{"compound": "amorphous HfF4 (a-HfF4)", "system": "top Hf atom (originally bonded to 6 F) carrying 3 CH3 (the surface has 3 F fewer), 1.39 nm² slab cell", "method": "r2SCAN+rVV10", "remark": "one site of one small amorphous model", "Bader atomic charge of Hf [e]": 2.56, "sum of the Bader charges of the ligands [e]": -1.56, "Hf atom outward displacement [angstrom]": 0.12, "shortest Hf–surface bond length [angstrom]": 2.07, "Nb(Hf–surface), remaining": 3}
{"compound": "chlorinated m-HfO2(-111), Cl areal density 9.2 × 10¹⁴ cm⁻²", "system": "top Hf atom (originally bonded to 4 O and 3 Cl) carrying 3 acac (the surface has 3 Cl fewer), 1.31 nm² slab cell", "method": "r2SCAN+rVV10", "remark": "a state may be metastable; crowded by its periodic images; includes the strain of a crowded layer", "Bader atomic charge of Hf [e]": 2.77, "sum of the Bader charges of the ligands [e]": -1.97, "Hf atom outward displacement [angstrom]": 4.29, "shortest Hf–surface bond length [angstrom]": 2.61, "Nb(Hf–surface), remaining": 1}